Calculated properties

crystal, symmetry, system, functional, remark, "equilibrium activation energy of diffusion by Nb vacancies, from its most stable site (Nb-rich) [eV]", "equilibrium activation energy of diffusion by Nb vacancies, from its most stable site (N-rich) [eV]"
Nb4N3, I4/mmm, "osmium impurity atoms dissolved, element-rich limits at μ_i = μ_i(pure element) or where a vacancy formation energy reaches zero, other compounds neglected", optB86b-vdW on r²SCAN geometries, the same calculation in r2SCAN missed its lab check, 5.02, 3.01
Nb2N (diniobium nitride), P-31m, "lithium impurity atoms dissolved, element-rich limits at μ_i = μ_i(pure element) or where a vacancy formation energy reaches zero, other compounds neglected", PBEsol on r²SCAN geometries, the same calculation in r2SCAN missed its lab check, 6.00, 4.39